First-principles data

We ran r2SCAN meta-GGA on Ca2PdWO6 (P2_1/c) and found that its largest atomic moment is 1.22 μB, its magnetisation is 0.00 T and its lead of parallel spins over the best other order is -68 meV per magnetic atom.
We ran r2SCAN meta-GGA on ThV2O6 (C2/m) and found that its largest atomic moment is 0.77 μB, its magnetisation is 0.00 T and its lead of parallel spins over the best other order is -6.1 meV per magnetic atom.
When chromium(III) sulfide (Pbcn) is calculated with r2SCAN meta-GGA, the largest atomic moment is 2.79 μB and the magnetisation is 0.84 T. When Cr2S3 (β, R-3) is measured, the ordered moment is 1.82 μB (for Cr, 4.2 K, Cr III site).
When RbCr2F6 (P2_12_12_1) is calculated with r2SCAN+U, the largest atomic moment is 3.10 μB, the magnetisation is 0.00 T and the lead of parallel spins over the best other order is -2.3 meV per magnetic atom.